## a-InGaZnO4 at a low density of 5.24 g/cm³, O atom (bonded to 1 In, 1 Ga and 1 Zn at 1.84 to 2.08 Å), defect-free, melt-quenched sample 8
HSE06 on r2SCAN geometries results
remark: such values missed their lab check; a learned potential made the glass
¹⁷O quadrupole coupling C_Q (eQV_zz/h): 5.50 MHz